First-principles data

| Formula | Space group | Theory | Result |
|---|---|---|---|
| Sc2Zr5O13 | R3 | r2SCAN | energy of the self-trapped electron level below the conduction band edge 1.42 eV; stabilization energy due to electron self-trapping 0.52 eV; Zr-centered electron polaron level depth 1.42 eV |
| wolframite-type ScNbO$_4$ | - | r2SCAN | energy of the self-trapped electron level below the conduction band edge 1.18 eV; stabilization energy due to electron self-trapping 0.40 eV |
| YTa(AsO$_4$)$_2$(SeO$_4$) | Cc | r2SCAN | energy of the self-trapped electron level below the conduction band edge 3.87 eV; stabilization energy due to electron self-trapping 1.80 eV |
| TiSnO$_4$ (titanium tin oxide) | Cmmm | r2SCAN | energy of the self-trapped electron level below the conduction band edge 1.00 eV; stabilization energy due to electron self-trapping 0.20 eV; self-trapping energy E$_{ST}$ of an electron polaron on a metal or metalloid atom 0.20 eV |
| LaAlGe$_2$O$_7$ | P2$_1$/c | r2SCAN+rVV10 | energy of the self-trapped electron level below the conduction band edge 2.53 eV; stabilization energy due to electron self-trapping 0.51 eV |
| NaBa$_3$NbO$_6$ (sodium barium niobium oxide) | R-3c | r2SCAN | energy of the self-trapped electron level below the conduction band edge 1.21 eV; stabilization energy due to electron self-trapping 0.34 eV |
| scheelite-type CaMoO4 | I41/a | r2SCAN | energy of the self-trapped electron level below the conduction band edge 1.69 eV; stabilization energy due to electron self-trapping 0.71 eV; self-trapping energy E$_{ST}$ of an electron polaron on a metal or metalloid atom 0.71 eV |
| tetragonal Zn$_2$TiO$_4$ | - | r2SCAN | energy of the self-trapped electron level below the conduction band edge 1.07 eV; stabilization energy due to electron self-trapping 0.32 eV; Ti-centered electron polaron level depth 1.07 eV |
| Na$_2$GeTeO$_6$ | P-31c | r2SCAN | energy of the self-trapped electron level below the conduction band edge 1.83 eV; stabilization energy due to electron self-trapping 0.39 eV |
| K2UTeO7 | P21/c | r2SCAN+rVV10 | energy of the self-trapped electron level below the conduction band edge 1.58 eV; stabilization energy due to electron self-trapping 0.80 eV |
| CaZrV$_2$O$_8$ (calcium zirconium vanadium oxide) | I-4m2 | r2SCAN | energy of the self-trapped electron level below the conduction band edge 0.95 eV; stabilization energy due to electron self-trapping 0.11 eV |
| hexagonal delafossite CuScO$_2$ | - | r2SCAN | energy of the self-trapped electron level below the conduction band edge 1.59 eV; stabilization energy due to electron self-trapping 0.50 eV; Cu-centered electron polaron level depth 1.59 eV |
| TiGeO$_4$ | Cmmm | r2SCAN | energy of the self-trapped electron level below the conduction band edge 0.61 eV; stabilization energy due to electron self-trapping 0.02 eV; self-trapping energy E$_{ST}$ of an electron polaron on a metal or metalloid atom 0.02 eV |
| LiNdGeO$_4$ | Pbcn | r2SCAN | energy of the self-trapped electron level below the conduction band edge 2.81 eV; stabilization energy due to electron self-trapping 0.67 eV |
| InVO4 | Cmcm | r2SCAN | energy of the self-trapped electron level below the conduction band edge 1.40 eV; stabilization energy due to electron self-trapping 0.49 eV |
| meisserite (Na$_5$UO$_2$(HSO$_4$)(SO$_4$)$_3$·H$_2$O) | - | r2SCAN+rVV10 | energy of the self-trapped electron level below the conduction band edge 1.95 eV; stabilization energy due to electron self-trapping 1.00 eV |